Q: What does SG4 give for Cd₂Zn₄S₃Te₃ in P3m1, No. 156?
A: The C44 is 14.39 GPa, the polycrystalline Poisson's ratio ν (Hill average) is 0.351, the polycrystalline longitudinal elastic wave velocity vl is 3.863 km s⁻¹, the vt (polycrystal) is 1.852 km s⁻¹ and the elastic-constant Debye temperature TD is 211.3 K.

Task: estimate the PET-OMat-S (machine-learned potential) result for Ti4GePN2 in P-6m2.
Answer: C44 133.1 GPa, polycrystalline Poisson's ratio ν (Hill average) 0.268, polycrystalline longitudinal elastic wave velocity vl 7.514 km s⁻¹, vt (polycrystal) 4.232 km s⁻¹ and elastic-constant Debye temperature TD 602.2 K

Task: estimate the Stillinger-Weber (force field) result for HgZnSSe in R3m, No. 160.
Answer: C44 22.99 GPa, polycrystalline Poisson's ratio ν (Hill average) 0.332, polycrystalline longitudinal elastic wave velocity vl 3.948 km s⁻¹, vt (polycrystal) 1.980 km s⁻¹ and elastic-constant Debye temperature TD 229.7 K

Q: What does PET-OMat-S (machine-learned potential) give for SrGa₂P₂ in R-3m, No. 166?
A: The C44 is 44.62 GPa, the polycrystalline Poisson's ratio ν (Hill average) is 0.205, the polycrystalline longitudinal elastic wave velocity vl is 5.352 km s⁻¹, the vt (polycrystal) is 3.259 km s⁻¹ and the elastic-constant Debye temperature TD is 377.4 K.